Simulation summary

elementary step HCO* → CH* + O* on the Al/Cu-terminated θ-CuAl2(101) surface by harmonic transition-state theory on r²SCAN+rVV10//rev-vdW-DF2 (remark: the same calculation in rev-vdW-DF2 missed its lab check on barriers; the surface itself rearranges) → log10 of the forward rate constant in s⁻¹ (200 °C) 12.2, log10 of the forward rate constant in s⁻¹ (300 °C) 12.4, log10 of the forward rate constant in s⁻¹ (400 °C) 12.5
reaction Ni(dmap)2* → Ni(dmap)* + dmap* on Ni/Si-terminated NiSi(111) precovered with 10.4 O per nm², 1.54 nm² cell, dmap: 1-dimethylamino-2-propoxide by harmonic transition-state theory on r²SCAN+rVV10//rev-vdW-DF2 (remark: the same calculation in rev-vdW-DF2 missed its lab check on clean surfaces' barriers; the surface itself rearranges; the layer rearranges into a lower form than its reference; an adsorbed state may be short-lived; the layer has a lower arrangement that the search missed; the barrier may be far too high, as the path may not begin at the reactant's lowest pose; counts from the reactant's rearranged layer; the top may be too high, as its layer is in a higher form than the reactant's; may include a further rebuilding of the surface; a lower path may have been missed) → log10 of the forward rate constant in s⁻¹ (200 °C) -6.0, log10 of the forward rate constant in s⁻¹ (300 °C) -2.7, log10 of the forward rate constant in s⁻¹ (400 °C) -0.4
reaction Ti(CH3)2Cp2* → Ti(cyclo[CCHCHCHCH])(CH3)2(Cp)* + H* on Si-terminated C54-TiSi2(111) precovered with 5.5 I per nm², in-plane cell area 1.82 nm² by harmonic transition-state theory on r²SCAN+rVV10//rev-vdW-DF2 (remark: the same calculation in rev-vdW-DF2 missed its lab check on clean surfaces' barriers; the surface itself rearranges; the layer rearranges into a higher form than its reference, and a lower one may exist; may be too fast, as any rise to the separated fragments isn't counted) → log10 of the forward rate constant in s⁻¹ (200 °C) -0.9, log10 of the forward rate constant in s⁻¹ (300 °C) 1.3, log10 of the forward rate constant in s⁻¹ (400 °C) 3.0, log10 of the reaction probability per collision from the gas (300 °C, if the layer doesn't block it) -10.9
the reaction CH3CH2I* → CH2CH2I* + H* on Ru(0001) precovered with 2.9 CH2CHCH2 per nm², 1.02 nm² cell by harmonic transition-state theory on RPBE//rev-vdW-DF2 (remark: the reactant is unbound in this method, so this means little) → log10 of the forward rate constant in s⁻¹ (200 °C) -1.5, log10 of the forward rate constant in s⁻¹ (300 °C) 0.9, log10 of the forward rate constant in s⁻¹ (400 °C) 2.5
dissociation step *Ir(CH2CH)(C2H4) → *Ir(CH2CH) + *C2H4 on the (100) facet of Ir by harmonic transition-state theory on r²SCAN+rVV10//rev-vdW-DF2 (remark: the same calculation in rev-vdW-DF2 missed its lab check on barriers; the saddle is mainly another motion than the bond's breaking) → log10 of the forward rate constant in s⁻¹ (200 °C) 6.1, log10 of the forward rate constant in s⁻¹ (300 °C) 7.1, log10 of the forward rate constant in s⁻¹ (400 °C) 7.8, log10 of the backward rate constant in s⁻¹ (300 °C, per site at unit coverages) 9.5
the reaction SiH2Cl2* → SiH2Cl* + Cl* on Ru/Si-terminated CsCl-type RuSi(110) precovered with 2.1 tmm per nm², 0.97 nm² cell, tmm: trimethylenemethane by harmonic transition-state theory on r²SCAN+rVV10//rev-vdW-DF2 (remark: the same calculation in rev-vdW-DF2 missed its lab check on clean surfaces' barriers; the surface itself rearranges; the layer rearranges into a higher form than its reference, and a lower one may exist; an adsorbed state may be short-lived; it may split as it lands; the barrier may be far too high, as the path may not begin at the reactant's lowest pose) → log10 of the forward rate constant in s⁻¹ (200 °C) 5.9, log10 of the forward rate constant in s⁻¹ (300 °C) 7.1, log10 of the forward rate constant in s⁻¹ (400 °C) 7.9
reaction MoH2Cp2* + O* → MoH2(cyclo[CCHCHCHCH])(Cp)* + OH* on Mo(111) by harmonic transition-state theory on rev-vdW-DF2 (remark: this method missed its lab check on barriers; an adsorbate's ring lies on the surface, and has nearly left its metal; further bonds break past the saddle) → log10 of the forward rate constant in s⁻¹ (200 °C, per site at unit coverages) 0.7, log10 of the forward rate constant in s⁻¹ (300 °C, per site at unit coverages) 2.8, log10 of the forward rate constant in s⁻¹ (400 °C, per site at unit coverages) 4.4, log10 of the backward rate constant in s⁻¹ (300 °C, per site at unit coverages) 5.5
reaction Rh(C2H4)2(acac)* → Rh(C2H4)2* + acac* on Rh(111) precovered with 6.4 CH3 per nm², 1.57 nm² cell, acac: acetylacetonate by harmonic transition-state theory on optB88-vdW//rev-vdW-DF2 (remark: the same calculation in rev-vdW-DF2 missed its lab check on clean surfaces' barriers; the barrier may be too high, as the path starts above the reactants' lowest state; the saddle is mainly another motion than the bond's breaking; may be too fast, as any rise to the separated fragments isn't counted) → log10 of the forward rate constant in s⁻¹ (200 °C) -7.9, log10 of the forward rate constant in s⁻¹ (300 °C) -4.7, log10 of the forward rate constant in s⁻¹ (400 °C) -2.5, log10 of the reaction probability per collision from the gas (300 °C, if the layer doesn't block it) -11.9
reaction Si2H6* → 2 SiH3* on Si-terminated tetragonal MoSi2(112) precovered with 3.6 (Cp) per nm², in-plane cell area 1.65 nm² by harmonic transition-state theory on optB88-vdW//rev-vdW-DF2 (remark: the same calculation in rev-vdW-DF2 missed its lab check on clean surfaces' barriers; the barrier may be too high, as the path starts above the reactants' lowest state; the layer rearranges into a higher form than its reference, and a lower one may exist; the search may have missed a lower arrangement of the layer) → log10 of the forward rate constant in s⁻¹ (200 °C) -6.3, log10 of the forward rate constant in s⁻¹ (300 °C) -3.2, log10 of the forward rate constant in s⁻¹ (400 °C) -1.1, log10 of the reaction probability per collision from the gas (300 °C, if the layer doesn't block it) -14.9
elementary step CH3C(CH)(CH3)NH2* + O* → CH3C(C)(CH3)NH2* + OH* on W(110) by harmonic transition-state theory on optB88-vdW//rev-vdW-DF2 (remark: the same calculation in rev-vdW-DF2 missed its lab check on barriers) → log10 of the forward rate constant in s⁻¹ (200 °C, per site at unit coverages) -0.6, log10 of the forward rate constant in s⁻¹ (300 °C, per site at unit coverages) 1.9, log10 of the forward rate constant in s⁻¹ (400 °C, per site at unit coverages) 3.6, log10 of the backward rate constant in s⁻¹ (300 °C, per site at unit coverages) 7.0
the reaction NH3* + O* → NH2* + OH* on Si-terminated HfSi(210) (axes b < c < a) by harmonic transition-state theory on optB88-vdW//rev-vdW-DF2 (remark: the same calculation in rev-vdW-DF2 missed its lab check on barriers) → log10 of the forward rate constant in s⁻¹ (200 °C, per site at unit coverages) -1.1, log10 of the forward rate constant in s⁻¹ (300 °C, per site at unit coverages) 1.2, log10 of the forward rate constant in s⁻¹ (400 °C, per site at unit coverages) 2.8, log10 of the backward rate constant in s⁻¹ (300 °C, per site at unit coverages) 8.8
COH* → CO* + H* on η2-CuAl(001) (Al/Cu-terminated, axis convention b < c < a) by harmonic transition-state theory on optB88-vdW//rev-vdW-DF2 (remark: the same calculation in rev-vdW-DF2 missed its lab check on barriers) → log10 of the forward rate constant in s⁻¹ (200 °C) 6.7, log10 of the forward rate constant in s⁻¹ (300 °C) 7.8, log10 of the forward rate constant in s⁻¹ (400 °C) 8.6, log10 of the backward rate constant in s⁻¹ (300 °C, per site at unit coverages) -2.1
the reaction Al(EtCp)I* → AlI* + (EtCp)* on Al-terminated Ni2Al3(10-11) by harmonic transition-state theory on optB88-vdW//rev-vdW-DF2 (remark: the same calculation in rev-vdW-DF2 missed its lab check on barriers; no saddle, as the path falls straight to the products) → log10 of the forward rate constant in s⁻¹ (200 °C) 10.6, log10 of the forward rate constant in s⁻¹ (300 °C) 11.0, log10 of the forward rate constant in s⁻¹ (400 °C) 11.3, log10 of the backward rate constant in s⁻¹ (300 °C, per site at unit coverages) 6.4
the reaction SiH(CH3)3* → Si(CH3)3* + H* on Pt(111) by harmonic transition-state theory on RPBE//rev-vdW-DF2 (remark: the path may rise further; it probably has a faster way to split; only an estimate, as no saddle converged; the reactant is unbound in this method, so this means little) → log10 of the forward rate constant in s⁻¹ (200 °C) 4.0, log10 of the forward rate constant in s⁻¹ (300 °C) 5.3, log10 of the forward rate constant in s⁻¹ (400 °C) 6.2
reaction Ni(acac)* → Ni(CH3C(O)CHC(CH2)O)* + H* on Al-terminated NiAl(100), acac: acetylacetonate by harmonic transition-state theory on RPBE//rev-vdW-DF2 → log10 of the forward rate constant in s⁻¹ (200 °C) 3.7, log10 of the forward rate constant in s⁻¹ (300 °C) 5.2, log10 of the forward rate constant in s⁻¹ (400 °C) 6.2, log10 of the backward rate constant in s⁻¹ (300 °C, per site at unit coverages) -0.4
the reaction SiH2I2* → SiHI2* + H* on Si-terminated NbSi2(10-12) precovered with 9.1 Cl per nm², 1.53 nm² cell by harmonic transition-state theory on RPBE//rev-vdW-DF2 (remark: the surface itself rearranges; the layer rearranges into a lower form than its reference; it may split as it lands; the layer has a lower arrangement that the search missed; counts from the reactant's rearranged layer; the top may be too high, as its layer is in a higher form than the reactant's; the search may have missed a lower arrangement of the layer; may include a further rebuilding of the surface; the reactant is unbound in this method, so this means little) → log10 of the forward rate constant in s⁻¹ (200 °C) -13.2, log10 of the forward rate constant in s⁻¹ (300 °C) -8.6, log10 of the forward rate constant in s⁻¹ (400 °C) -5.3
reaction AlCl3* → AlCl2* + Cl* on Al-terminated γ-TiAl(110) precovered with 3.7 CH3CH(CH3)O per nm², in-plane cell area 1.37 nm² by harmonic transition-state theory on r²SCAN+rVV10//rev-vdW-DF2 (remark: the same calculation in rev-vdW-DF2 missed its lab check on clean surfaces' barriers; the layer rearranges into a higher form than its reference, and a lower one may exist; an adsorbed state may be short-lived; the search may have missed a lower arrangement of the layer; no saddle, as the path falls straight to the products; the slab's lower magnetic state isn't used; may be too fast, as any rise to the separated fragments isn't counted) → log10 of the forward rate constant in s⁻¹ (200 °C) 11.6, log10 of the forward rate constant in s⁻¹ (300 °C) 11.8, log10 of the forward rate constant in s⁻¹ (400 °C) 11.9
step in which adsorbed Al(CH3)3Cl and adsorbed TiCl3 react to give adsorbed Al(CH3)2Cl and adsorbed Ti(CH3)Cl3 on Al-terminated Al3Ti(110) by harmonic transition-state theory on rev-vdW-DF2 (remark: this method missed its lab check on barriers; the path's real top is probably higher; only an estimate, as no saddle converged) → log10 of the forward rate constant in s⁻¹ (200 °C, per site at unit coverages) 12.6, log10 of the forward rate constant in s⁻¹ (300 °C, per site at unit coverages) 12.6, log10 of the forward rate constant in s⁻¹ (400 °C, per site at unit coverages) 12.5
the reaction Ta(CH3)Cl2* → Ta(CH3)Cl* + Cl* on N-terminated ε-TaN(10-11) by harmonic transition-state theory on r²SCAN+rVV10//rev-vdW-DF2 (remark: the same calculation in rev-vdW-DF2 missed its lab check on barriers) → log10 of the forward rate constant in s⁻¹ (200 °C) 9.1, log10 of the forward rate constant in s⁻¹ (300 °C) 9.6, log10 of the forward rate constant in s⁻¹ (400 °C) 10.0, log10 of the backward rate constant in s⁻¹ (300 °C, per site at unit coverages) 5.5
reaction MoCp2* → Mo(Cp)* + (Cp)* on Si-terminated Mo5Si3(110) by harmonic transition-state theory on RPBE//rev-vdW-DF2 (remark: the barrier may be far too high, as the path may not begin at the reactant's lowest pose; the saddle is mainly another motion than the bond's breaking) → log10 of the forward rate constant in s⁻¹ (200 °C) 0.7, log10 of the forward rate constant in s⁻¹ (300 °C) 3.0, log10 of the forward rate constant in s⁻¹ (400 °C) 4.6, log10 of the backward rate constant in s⁻¹ (300 °C, per site at unit coverages) -2.2
reaction Zr(CH3O)(MeCp)2(CH2)* → Zr(CH3O)(MeCp)2* + CH2* on Al-terminated D023-ZrAl3(110) by harmonic transition-state theory on rev-vdW-DF2 (remark: this method missed its lab check on barriers; no saddle, and the path may rise further) → log10 of the forward rate constant in s⁻¹ (200 °C) 1.6, log10 of the forward rate constant in s⁻¹ (300 °C) 3.6, log10 of the forward rate constant in s⁻¹ (400 °C) 5.1, log10 of the backward rate constant in s⁻¹ (300 °C, per site at unit coverages) 0.7
surface reaction Ru(C2H5)F4(ads) + H(ads) → RuF4(ads) + C2H6(ads) on Al/Ru-terminated RuAl(110) by harmonic transition-state theory on r²SCAN+rVV10//rev-vdW-DF2 (remark: the same calculation in rev-vdW-DF2 missed its lab check on barriers; the energy of spin polarization is rev-vdW-DF2's; only an estimate, as no saddle converged; the slab's lower magnetic state isn't used) → log10 of the forward rate constant in s⁻¹ (200 °C, per site at unit coverages) -9.1, log10 of the forward rate constant in s⁻¹ (300 °C, per site at unit coverages) -5.0, log10 of the forward rate constant in s⁻¹ (400 °C, per site at unit coverages) -2.2, log10 of the backward rate constant in s⁻¹ (300 °C, per site at unit coverages) -5.5
reaction Sc(Me-amd)3* → Sc(Me-amd)2* + Me-amd* on Al/Sc-terminated Al3Sc(111) precovered with 6.9 CH3 per nm², 2.03 nm² cell, Me-amd: N,N'-dimethylacetamidinate by harmonic transition-state theory on rev-vdW-DF2 (remark: this method missed its lab check on clean surfaces' barriers; the layer rearranges into a higher form than its reference, and a lower one may exist; no saddle, and the path may rise further; may be too fast, as any rise to the separated fragments isn't counted) → log10 of the forward rate constant in s⁻¹ (200 °C) -6.1, log10 of the forward rate constant in s⁻¹ (300 °C) -3.7, log10 of the forward rate constant in s⁻¹ (400 °C) -2.0, log10 of the reaction probability per collision from the gas (300 °C, if the layer doesn't block it) -16.3
Mo(NH2)(PF3)5* → Mo(NH2)(PF3)4* + PF3* on the Mo/N-terminated β-Mo2N(001) surface by harmonic transition-state theory on r²SCAN+rVV10//rev-vdW-DF2 (remark: the same calculation in rev-vdW-DF2 missed its lab check on barriers) → log10 of the forward rate constant in s⁻¹ (200 °C) 5.1, log10 of the forward rate constant in s⁻¹ (300 °C) 6.4, log10 of the forward rate constant in s⁻¹ (400 °C) 7.4, log10 of the backward rate constant in s⁻¹ (300 °C, per site at unit coverages) -18.3
reaction Pt(CH3)2(CO)2* → Pt(CH2)(CH3)(CO)2* + H* on Si-terminated PtSi(011) (axes b < a < c) precovered with 3.8 N(CH3)2 per nm², in-plane cell area 1.58 nm² by harmonic transition-state theory on RPBE//rev-vdW-DF2 (remark: may be too fast, as any rise to the separated fragments isn't counted; the reactant is unbound in this method, so this means little) → log10 of the forward rate constant in s⁻¹ (200 °C) 2.6, log10 of the forward rate constant in s⁻¹ (300 °C) 4.4, log10 of the forward rate constant in s⁻¹ (400 °C) 5.7
reaction HfCp(NH)Cl* → HfCpNCl* + H* on Hf/N-terminated HfN(100) by harmonic transition-state theory on r²SCAN+rVV10//rev-vdW-DF2 (remark: the same calculation in rev-vdW-DF2 missed its lab check on barriers; the barrier may be too low, as DFT didn't follow the whole path) → log10 of the forward rate constant in s⁻¹ (200 °C) -1.7, log10 of the forward rate constant in s⁻¹ (300 °C) 0.8, log10 of the forward rate constant in s⁻¹ (400 °C) 2.6, log10 of the backward rate constant in s⁻¹ (300 °C, per site at unit coverages) 1.8
reaction Ni(CH2CHCH2)2* → Ni(CH2CHCH2)(CH2CCH2)* + H* on Ni-terminated δ-Ni2Si(100) (axes b < a < c) precovered with 7.6 H per nm², in-plane cell area 1.05 nm² by harmonic transition-state theory on RPBE//rev-vdW-DF2 (remark: the layer rearranges into a higher form than its reference, and a lower one may exist; the barrier may be too low, as DFT didn't follow the whole path; may be too fast, as any rise to the separated fragments isn't counted) → log10 of the forward rate constant in s⁻¹ (200 °C) 2.6, log10 of the forward rate constant in s⁻¹ (300 °C) 4.4, log10 of the forward rate constant in s⁻¹ (400 °C) 5.7, log10 of the reaction probability per collision from the gas (300 °C, if the layer doesn't block it) -8.2
reaction Sc(N(CH3)2)2* → Sc(N(CH3)2)* + N(CH3)2* on Sc/Si-terminated ScSi(010) (axes c < a < b) by harmonic transition-state theory on optB88-vdW//rev-vdW-DF2 (remark: the same calculation in rev-vdW-DF2 missed its lab check on barriers; the saddle has no imaginary mode on a rigid slab) → log10 of the forward rate constant in s⁻¹ (200 °C) 1.5, log10 of the forward rate constant in s⁻¹ (300 °C) 3.6, log10 of the forward rate constant in s⁻¹ (400 °C) 5.1, log10 of the backward rate constant in s⁻¹ (300 °C, per site at unit coverages) 10.9
Si3H8* → SiH3SiH2SiH2* + H* on CoSi2(111), Si-terminated, 1.8 PF3 nm⁻² precoverage, in-plane cell area 1.12 nm² by harmonic transition-state theory on RPBE//rev-vdW-DF2 (remark: the reactant is unbound in this method, so this means little) → log10 of the forward rate constant in s⁻¹ (200 °C) 5.0, log10 of the forward rate constant in s⁻¹ (300 °C) 6.2, log10 of the forward rate constant in s⁻¹ (400 °C) 7.0